Computed values

With RPBE, we obtain for H at the Σ5 (210)[001] symmetric tilt grain boundary in bcc Mo (1.13 solute atoms per nm²) (remark: the same calculation in r2SCAN missed its lab check) a solute segregation energy from its most stable site in bulk Mo to the most favourable segregation site (negative for exothermic segregation) of -0.83 eV.